A Fe_Ni center in NiAl (Pm3̄m, No. 221) (rich limits set by the pure elements or spontaneous vacancies, ignoring other compounds) was studied in PBEsol on r²SCAN geometries (remark: not checked against measurements), where its heat of solution of bulk iron at the Ni-rich limit equals 0.65 eV and its heat of solution of bulk iron at the Al-rich limit equals -0.47 eV.
A Taᵢ center in baddeleyite-type HfO₂ (net spin 0 μB at charge +5 and 1 μB at charge +4) was studied in HSE06 (remark: the same atoms are lower as another defect; an unsure charge correction; such energies were too low in their lab check), where its vertical photoluminescence energy for electron capture at charge +5 equals 2.56 eV and its vertical electron photoionization energy of the defect in charge state +4 equals 4.44 eV.